crystal, symmetry, method, atomic volume [Å³/atom]
ScZrN2, P63/mmc, r2SCAN+rVV10, 12
BeSiSb₂, No. 122, r²SCAN, 25
Zr₇MnCo₁₂ZnInSn₆, No. 160, r²SCAN, 16
Pb₂SnO₆, No. 12, r²SCAN, 14
RbBiSb, No. 12, r²SCAN, 43
Cu₂HgSiTe₄, No. 31, r2SCAN+rVV10, 28
Sr4TiNb3O12, Im-3m, r²SCAN, 13
CrB₂P₄, No. 194, HSE, 13
GaTeI, Pmn21, HSE06+D3, 33
Ba₂La₂Sc₂HfRu₂As₂O₈, No. 139, r²SCAN, 16
ScCuZnAsP, P3m1, r²SCAN, 17
BeAs, No. 119, r²SCAN, 16